Calculated properties

r2SCAN+rVV10 run on GaF3 bulk in R-3c, etch reaction GaF3(s) + HBr(g) → GaF2Br(g) + HF(g) finished: overall energy of reaction per atom etched = 2.36 eV